Calculated properties

1. Ga4As2O9 [No. 55]: r2SCAN shear modulus 59 GPa, Young's modulus 150 GPa